{"formula": "orthorhombic La₃ZnO₆", "sg": "Cmc2₁", "case": "substitutional Al on the Zn site (Al_Zn), 1 in 4", "xc": "r²SCAN", "D(E) averaged from about 0.4 eV below to about 0.4 eV above E_F [states/eV per atom]": 0.783}
{"formula": "tetragonal CaAuBi₂(100)", "sg": "I4/mmm", "case": "4.7 Å film", "xc": "PBEsol", "calculated E_g [eV]": 0.00}
{"formula": "tetragonal W₄Cr₅(110)", "sg": "I4/mmm", "case": "12.6 Å film", "xc": "r²SCAN", "E_vac − E_F [eV]": 4.92}
{"formula": "trigonal W₃SnS₇Se", "sg": "P3m1", "case": "neutral interstitial F (Fᵢ), 36-atom cell, from the pure elements", "xc": "r²SCAN+rVV10", "defect formation enthalpy ΔH_f [eV]": 0.88}
{"formula": "2H-Ag", "case": "Mn at a substitutional site (Mn_Ag), 1 in 36", "xc": "HSEsol", "D(E) averaged from about 0.4 eV below to about 0.4 eV above E_F [states/eV per atom]": 0.230, "spin polarization near the Fermi level [%]": -0.98, "largest local magnetic moment (spin contribution) [μB]": 4.645}
{"formula": "InGa2Te3", "sg": "Cm", "case": "sheet, 1 layer", "xc": "rVV10", "cleavage energy E_cl [J/m2]": 0.35}
{"formula": "triclinic ZnFePO₅", "sg": "P-1", "xc": "PBEsol+DMFT", "largest lasting magnetic moment of any d shell in the paramagnetic regime [μB]": 4.695, "highest instantaneous on-site magnetic moment of the d electrons [μB]": 4.722}
{"formula": "tetragonal La₂AsTe", "sg": "P4/mmm", "xc": "r²SCAN", "D(E) averaged from about 0.2 eV below to about 0.2 eV above E_F [states/eV per atom]": 0.397, "average v_F [10⁵ m/s]": 6.644}
{"formula": "NbNiAl2", "sg": "P4/mmm", "xc": "HSE06", "calculated E_g [eV]": 0.00}
{"formula": "orthorhombic PuRuB₄", "sg": "Cmmm", "case": "substitutional Hf on the Pu site (Hf_Pu), 1 in 4", "xc": "HISS", "remark": "not the ground state", "D(E) averaged from about 0.4 eV below to about 0.4 eV above E_F [states/eV per atom]": 0.126, "spin polarization near the Fermi level [%]": -8.09, "total magnetic moment per cell [μB]": 14.78, "largest local magnetic moment (spin contribution) [μB]": 4.424}
{"formula": "monoclinic PtTe₅(100)", "sg": "P2/m", "case": "5.1 Å film", "xc": "vdW-DF3-opt2", "E_vac − E_F [eV]": 5.14}
{"formula": "monoclinic Cs₂Al₂P₂S(110)", "sg": "C2/m", "case": "11.2 Å film", "xc": "HSE06", "calculated minimum direct band gap [eV]": 2.782}
{"formula": "SbTe", "sg": "P-3m1", "xc": "SCAN0", "remark": "doubtful", "calculated largest eigenvalue gap in the neighborhood of the Fermi level [eV]": 0.426, "calculated energy gap between occupied and unoccupied states [eV]": 0.426}
{"formula": "hcp Al", "case": "Nb at a substitutional site (Nb_Al), 5.56% Nb", "xc": "HSE06", "remark": "doubtful: the k-mesh, or the interpolation on it, may be too coarse", "D(E) averaged from about 0.4 eV below to about 0.4 eV above E_F [states/eV per atom]": 0.315}
{"formula": "trigonal Au₇Ag₂", "sg": "P-31m", "xc": "HSE06", "D(E) averaged from about 0.2 eV below to about 0.2 eV above E_F [states/eV per atom]": 0.221}
{"formula": "tetragonal HfFeNiSi₂", "sg": "I-4m2", "case": "substitutional Sb on the Si site (Sb_Si), 1 in 10", "xc": "SG4", "D(E) averaged from about 0.4 eV below to about 0.4 eV above E_F [states/eV per atom]": 0.654}